melt-quenched amorphous InGaZnO4 (quench rate 270 K/ps), In atom (bonded to 5 O; 2.02 Å from the defect) at an O vacancy (charge +2; the missing O was bonded to 2 In and 1 Zn; nearest metals Zn at 2.0 Å, In at 2.0 Å, In at 2.6 Å, Ga at 3.1 Å and Ga at 3.2 Å)
functional: DFT-r2SCAN
remark: such values missed their lab check, which had only other elements; a learned potential made the glass; the sign means little, as η is near 1
quadrupole coupling C_Q of ¹¹⁵In: 130 MHz
field-gradient asymmetry η: 0.96